transition-state theory on HSE06-D3(BJ)//r²SCAN+rVV10 run on amorphous SiO2 surface with an OH density of 4.1 nm⁻², trimethoxy(phenyl)silane adsorbed, 1.45 nm² cell (remark: not checked against measurements; one patch of a glass that a learned potential made; the slab has a lower form) finished: Arrhenius activation energy of molecular desorption (250 °C) = 1.52 eV, log10 of the rate constant of molecular desorption in s⁻¹ (150 °C) = 1.9, log10 of the rate constant of molecular desorption in s⁻¹ (250 °C) = 5.4, log10 of the rate constant of molecular desorption in s⁻¹ (350 °C) = 7.7, log10 of the rate constant of molecular desorption in s⁻¹ (450 °C) = 9.4
DD-PBE0 on HSE06 geometries run on monoclinic InGaZnO4 (space group P2/m, monoclinic), vacancy–Al defect pair (V_{Zn}–Al_{Zn}), Ga and Zn ordered in rows, charge 0, spin 1/2, about C1 symmetry, nucleus: Al with 5 O at 1.81 to 1.98 Å, part of the defect, 4.08 Å from the atom with the most spin (remark: this charge is never the stable one) finished: quadrupole coupling eQVzz/h of ²⁷Al = 3.50 MHz, net spin on the atom (in its Voronoi cell) = 0.000 electrons
rev-vdW-DF2 run on decomposition of adsorbed CCCCC to adsorbed CCC and adsorbed C2 on the Ru(0001) surface (remark: not checked against measurements) finished: reaction energy (each species adsorbed separately) = -0.16 eV